rev-vdW-DF2 predicts that Ga2ScB3N6 (R3, No. 146) (at 3 GPa) has a volume of 10.4 Å³ per atom. PBE+U predicts that In2Mn2O7 (Fd-3m) has a volume of 10.9 Å³ per atom. MACE-MPA-0 (machine-learned potential) predicts that ZrCrN2 (P-3m1) (remark: not the ground state) has an elastic constant C44 of 78.99 GPa. r²SCAN predicts that W2SiC (P4/mmm, No. 123) has a volume of 13.0 Å³ per atom. rigid-ion Morse (force field) gives K2NiF4-type strontium orthotitanate (-1% uniaxial strain along [100]) an energy relative to the unstrained cell of 0.623 meV/atom and a uniaxial stress, positive in tension of -1.460 GPa. r²SCAN gives InGaAl2N4 (P-4m2) an energy of formation of -0.95 eV per atom. HSEsol predicts that TiSi2O6 (C2) has a computed band gap of 5.91 eV. rev-vdW-DF2 gives ordered Sn0.75Ge0.25O (C2/m, No. 12) (+3% uniaxial strain along [001], other dimensions held) a hole mass (harmonic mean over directions) of 2.371 m_e, an energy relative to the unstrained cell of 0.941 meV/atom and a uniaxial stress, positive in tension of 0.842 GPa. PET-OMAD-S (machine-learned potential) predicts that Na2Mg2CSe (Pmm2, No. 25) has an energy of formation of -0.03 eV per atom. MACE-MPA-0 (machine-learned potential) predicts that Mg3Cu4O7 (R3m, No. 160) has a lowest optical phonon at the zone centre (negative if imaginary) of 30.75 cm⁻¹. rev-vdW-DF2 predicts that marcasite-type ruthenium diantimonide (Pnnm, No. 58) (-1% biaxial strain in the (001) plane) has a lowest optical phonon at the zone centre (negative if imaginary) of 89.07 cm⁻¹. GW (G0W0 from PBE) gives AlB2N3 (Cm, No. 8) (at 3 GPa) a computed smallest direct gap of 4.933 eV. mBJ predicts that SrPbZr2O6 (I-42m) (-1.5% biaxial strain in the (001) plane) has a computed band gap of 4.15 eV. PET-OMat-S (machine-learned potential) predicts that TaNbC2 (R-3m) has a volume of 11.3 Å³ per atom. PBE gives Mo2S3Te (P3m1) (remark: doubtful: it includes the strain energy of another functional's geometry) an energy of formation of -0.68 eV per atom. rVV10 predicts that MoReTe4 (P-6m2, No. 187) (at 1 GPa) has a lattice constant a of 3.638 Å, a lattice constant c of 13.68 Å, a density of 8.390 g/cm³, a mean distance to the nearest neighbour of 2.747 Å, a shortest distance from Mo to its first shell of neighbours of 2.770 Å and a longest distance from Mo to its first shell of neighbours of 2.770 Å. AM05 gives Ti4CN3 (Cmmm, No. 65) (+1% biaxial strain in the (100) plane) a volume of 9.6 Å³ per atom. PBEsol predicts that YInAlN3 (I4mm, No. 107) has an energy of formation of -0.83 eV per atom. PBE predicts that copper antimony ditelluride (R3m, No. 160) has an energy of formation of 0.10 eV per atom. PBE gives L12 LuAl3 (remark: doubtful) a mean Fermi velocity of 7.047 10⁵ m/s. PBE gives ScIrSi3 (I4mm, No. 107) (on the lattice of LaIrSi3) a mean distance to the nearest neighbour of 2.516 Å and a mean distance from the Sc site to its 17 nearest neighbours of 3.287 Å. LDA gives IrCo2Al6 (P4/mmm, No. 123) (at 4 GPa) a density of states within about 0.2 eV of the Fermi level of 0.385 states/eV per atom. PBE gives Ni2Al5 (I4/mmm, No. 139) (+1.2% uniaxial strain along [110]) a density of states within about 0.2 eV of the Fermi level of 0.338 states/eV per atom and a uniaxial stress, positive in tension of 1.651 GPa. GFN1-xTB (tight binding) predicts that TaMo3Se8 (Imm2) has a volume of 19.5 Å³ per atom.